DFT results

We ran scalar-relativistic r2SCAN on a two-atom system of uncharged Re and Pt in free space (lowest-lying state found, measured from the free-atom dissociation limit) (remark: not checked against measurements) and found that its interaction energy (1 Å apart) is 303.7 eV.
We ran r2SCAN+rVV10//rev-vdW-DF2 on C–Si bond scission of adsorbed SiC to C* and Si* on Rh(211) (remark: the same calculation in rev-vdW-DF2 missed its lab check; the slab's lower magnetic state isn't used) and found that its activation barrier from the adsorbed reactant is 0.55 eV.
When the gas-phase reaction MoOBr → MoO + Br is calculated with a collision-limit estimate on ωB97M-V//PBE0-D3(BJ) with Lindemann falloff (remark: not checked against measurements), the log10 of an upper bound on the rate constant in s⁻¹ (300 °C, in 100 Pa of N2) is -26.0.
We ran rev-vdW-DF2 on O substituting for one Ti atom at a depth of 5.1 Å in Si/Ti-terminated TiSi(210) (axes b < c < a, O relaxes off the site) and found that its height of O above the clean surface's top atoms is -3.96 Å, its displacement of O from the lattice site is 1.73 Å, its distance from O to the nearest Si is 1.82 Å, its distance from O to the nearest Ti is 2.04 Å, its Bader charge of O is -1.41 e and its largest displacement of a host atom is 0.20 Å.
We ran HSE06 on S on O's site in monoclinic ZrO2 (P21/c) (on the O site with 3 Zr neighbours at a mean 2.09 Å, net spin 1 μB at charge +3 and 0 μB at charge +2, in a metastable form at charge +2) (remark: it has rearranged away from the named sites; one charge is never the lowest (negative U); the host also self-traps holes; such energies were too low in their lab check) and found that its vertical emission energy if radiative (hole capture at charge +2) is 0.08 eV and its vertical photoionization energy (hole release from charge +3) is 2.18 eV.
When the reaction CHNH* → CH* + NH* on Co/Si-terminated CoSi(100) is calculated with harmonic transition-state theory on r2SCAN+rVV10//rev-vdW-DF2 (remark: the same calculation in rev-vdW-DF2 missed its lab check on barriers; the energy of spin polarization is rev-vdW-DF2's; the slab's lower magnetic state isn't used), the log10 of the forward rate constant in s⁻¹ (200 °C) is 0.2, the log10 of the forward rate constant in s⁻¹ (300 °C) is 2.4, the log10 of the forward rate constant in s⁻¹ (400 °C) is 4.0 and the log10 of the backward rate constant in s⁻¹ (300 °C, per site at unit coverages) is 1.0.
We ran r2SCAN on Cd_Ga at the (111) intrinsic stacking fault in gallium(III) antimonide (GaSb) (F-43m) (defect charge of -1) and found that its Bader charge of Cd (on the site nearest the fault plane) is 0.30 e, its distance from Cd to its nearest atom (on the site nearest the fault plane) is 2.761 Å, its Bader charge of Cd (far from the fault) is 0.29 e and its distance from Cd to its nearest atom (far from the fault) is 2.751 Å.
We ran ωB97X-D3(BJ) on the gas-phase protolysis TiCpCl3 + CH3OH → Ti(CH3O)CpCl2 + HCl and found that its Ti-O distance (new bond in the first product) is 1.75 Å, its Ti-O Mayer bond order (new bond in the first product) is 1.12, its Hirshfeld charge on the Ti in the first product is 0.41 e, its H-Cl distance (new bond in the second product) is 1.28 Å and its H-Cl Mayer bond order (new bond in the second product) is 0.99.
We ran r2SCAN+rVV10 on an isolated slab with 3 metal-atom layers built from bulk P21/c Hf0.5Zr0.5O2 in the (110) orientation (alternately stacked hafnium and zirconium planes, uncoated) (remark: not checked against measurements; it may have no barrier to the lower form; only metastable; the k-mesh can miss a band edge) and found that its ionisation energy (face with the higher vacuum level) is 5.40 eV, its ionisation energy (face with the lower vacuum level) is 5.35 eV, its electron affinity (face with the higher vacuum level) is 1.87 eV, its electron affinity (face with the lower vacuum level) is 1.83 eV and its calculated band gap (counting any surface states) is 3.52 eV.
When a Cl atom (in Cl3OW; bonded to W, and to 2 Ru of the surface) of reacted WOCl4 (split into Cl3OW (on Ru) and Cl (on Ru)) on bare Ru(0001) (coverage 0.99 per nm²) is calculated with r2SCAN ΔSCF on r2SCAN+rVV10 geometries (remark: not checked against measurements; other products may be lower), the core-level Cl 2p3/2 binding-energy shift (relative to Cl bonded to W in gaseous WOCl4, after adding the adsorbate-free surface's work function) is -2.27 eV, the initial-state part of the Cl 2p3/2 shift (relative to Cl bonded to W in gaseous WOCl4, after adding the adsorbate-free surface's work function) is 0.44 eV and the final-state (screening) part of the Cl 2p3/2 shift (relative to Cl bonded to W in gaseous WOCl4, after adding the adsorbate-free surface's work function) is -2.71 eV.
We ran PBE0-D3(BJ) on the gas-phase reaction [BH2(OtBu)]2 → 2 BH2(OtBu) (remark: not checked against measurements) and found that its dissociation enthalpy at 298 K is 56.1 kJ/mol and its reaction entropy at 298 K and 1 bar is 208 J/(mol K).
When the gas-phase ion-pair formation e⁻ + SnCl3(OMe) → SnCl2(OMe)⁺ + Cl⁻ + e⁻ is calculated with ωB97M-V//ωB97X-D3(BJ) (remark: not checked against measurements), the thermochemical threshold energy at 0 K is 8.34 eV.
We ran ωB97M-V//ωB97X-D3(BJ) on gaseous GeCl4 (name: germanium tetrachloride) (remark: not checked against measurements) and found that its adiabatic ionization energy is 11.34 eV, its vertical electron affinity is 0.62 eV, its adiabatic electron affinity is 1.92 eV and its anion vertical detachment energy is 3.57 eV.
When gaseous PtF5 is calculated with ωB97X-D3(BJ), the dipole moment is 1.74 D.
We ran ωB97X-D3(BJ) on gaseous FeI(CO)4 (name: tetracarbonyliodoiron) and found that its zero-point energy is 0.939 eV.
We ran HSE06 on wurtzite Al0.67Sc0.33N with Zn on 2.08% of the cation sites and Hf on 2.08% of the cation sites (stress-free, one quasi-random Al30Sc16HfZnN48 cell) and found that its longitudinal sound speed along c at open circuit is 8.43 km/s.